DFT results

Cd5S2Se2Te in I-4m2 was studied in GGA-PBEsol (remark: without LO-TO splitting), where its ω_max(Γ) equals 263 1/cm. Within HSE, Ni4Mg3In5 in P-43m is found to have a density of electronic states g(E) within roughly 0.4 eV on either side of the Fermi level of 0.418 states/eV per atom.